Simulation summary

decomposition of surface-bound SiOH to surface-bound OH and silicon adatom on Ru(10$\bar{1}$5) by harmonic transition-state theory on r²SCAN+rVV10//rev-vdW-DF2 (remark: the same calculation in rev-vdW-DF2 missed its lab check on barriers) → log10 of the forward rate constant in s⁻¹ (200 °C) 1.2, log10 of the forward rate constant in s⁻¹ (300 °C) 3.2, log10 of the forward rate constant in s⁻¹ (400 °C) 4.6, log10 of the backward rate constant in s⁻¹ (300 °C, per site at unit coverages) 3.3
reaction MoCp(NO)* → Mo(NO)* + (Cp)* on Mo(321) by harmonic transition-state theory on RPBE//rev-vdW-DF2 (remark: DFT didn't follow the whole path) → log10 of the forward rate constant in s⁻¹ (200 °C) 10.0, log10 of the forward rate constant in s⁻¹ (300 °C) 10.7, log10 of the forward rate constant in s⁻¹ (400 °C) 11.2